DFT results

With HSE06 on r2SCAN geometries, we obtain for an O atom (bonded to 2 Ga and 1 Zn; 2.98 Å from the defect) at an O vacancy (charge +2; the missing O was bonded to 1 Ga and 2 Zn; nearest metals Ga at 2.3 Å, Zn at 2.4 Å, Zn at 2.9 Å, Ga at 2.9 Å and Ga at 3.1 Å) in amorphous oxide of Ga and Zn in the atomic ratio 1:1 (remark: such values missed their lab check; a learned potential made the glass) a quadrupole coupling C_Q of ¹⁷O of 5.11 MHz.
Calculations on an O atom (bonded to 2 In and 1 Zn; 2.90 Å from the defect) at interstitial H (charge -1; as H on metal; nearest metals In at 1.7 Å, Zn at 1.8 Å, In at 2.1 Å, In at 3.3 Å and In at 3.4 Å) in amorphous oxide of In and Zn in the atomic ratio 2:1 with LAK on r2SCAN geometries (remark: such values missed their lab check; a learned potential made the glass; usually not the lowest form at this charge) yield a quadrupole coupling C_Q of ¹⁷O of 4.46 MHz.